{"formula": "3C-SiC", "sg": "No. 216", "case": "Ru replacing Si, 3C polytype, charge +1, spin 1/2, about D2d symmetry, nucleus: C with 4 Si at 1.88 to 1.89 Å, 4.75 Å from the atom with the most spin, mean of 4 alike", "xc": "PBEsol on HSE06 geometries", "¹³C Fermi contact term a [MHz]": 3.51, "axial component b of the carbon-13 hyperfine tensor (A∥ = a + 2b) [MHz]": 1.04, "spin density integrated over the atom's Voronoi cell [electrons]": 0.009}
{"formula": "cubic diamond (C)", "case": "substitutional O impurity complexed with a substitutional O impurity, charge -1, spin 1/2, about Cs symmetry, nucleus: C with 3 C at 1.48 to 1.49 Å, with the most spin", "xc": "r²SCAN on HSE06 geometries", "remark": "in a test radical the isotropic part was over 25% off the all-electron value", "¹³C Fermi contact term a [MHz]": 223, "axial component b of the carbon-13 hyperfine tensor (A∥ = a + 2b) [MHz]": 74.4}